Task: estimate the DFT (PBEsol) result for LaYPt4Ga4 [P4mm] (-1% biaxial strain in the (001) plane).
Answer: atomic volume 18 Å³ per atom